{"formula": "AgPSe2", "sg": "P212121, no. 19", "xc": "r²SCAN+rVV10", "shear modulus of elasticity [GPa]": 6.4, "Young modulus [GPa]": 15.0, "Poisson coefficient": 0.17, "density ρ [g/cc]": 4.83, "hydrostatic bulk modulus [GPa]": 6.4, "elastic anisotropy index Aᵁ": 3.9}
{"formula": "Cu6SnWSe8", "sg": "F-43m", "xc": "r2SCAN", "shear modulus of elasticity [GPa]": 22.2, "Young modulus [GPa]": 58.3, "Poisson coefficient": 0.32, "density ρ [g/cc]": 6.07, "hydrostatic bulk modulus [GPa]": 53.0, "elastic anisotropy index Aᵁ": 0.50}
{"formula": "NbRhGe", "sg": "F-43m, no. 216", "xc": "r2SCAN", "shear modulus of elasticity [GPa]": 77.0, "Young modulus [GPa]": 204, "Poisson coefficient": 0.32, "density ρ [g/cc]": 8.51, "hydrostatic bulk modulus [GPa]": 190, "elastic anisotropy index Aᵁ": 0.32}
{"formula": "SrCaZnAl", "sg": "Amm2, no. 38", "xc": "r2SCAN", "shear modulus of elasticity [GPa]": 18.7, "Young modulus [GPa]": 46.9, "Poisson coefficient": 0.26, "density ρ [g/cc]": 3.04, "hydrostatic bulk modulus [GPa]": 32.0, "elastic anisotropy index Aᵁ": 1.1}